DFT results

At the r2SCAN level, La3Y2LuSb3Bi3 [Cm] shows a mean atomic volume of 33 Å³/atom.

At the r2SCAN level, Ga₃Co₄Mn [R3̄m] (-1.2% biaxial strain in the (0001) plane) shows a mean atomic volume of 11 Å³/atom.